Q: What does DFT (LDA) give for chromium replacing tungsten (CrW) in Mo2WC3 (P-6m2, #187) (1/4 substitution)?
A: The substitutional energy is 0.67 eV.

Task: estimate the DFT-PBE result for silicon replacing arsenic (SiAs) (next to 1 Al and 3 In) in Al2GaIn2As5 (Cm, #8) (1/15 substitution) (remark: doubtful).
Answer: substitutional energy 1.50 eV

Task: estimate the DFT-PBEsol result for Cd substituting for Sb in Ti4Sb3 (I-43d) (1 in 12).
Answer: substitutional energy 1.36 eV

Q: What does DFT-PBEsol give for barium replacing scandium (BaSc) in cubic ScN (1/16 substitution) (remark: doubtful: it includes the strain energy of another functional's geometry)?
A: The substitutional energy is 8.54 eV.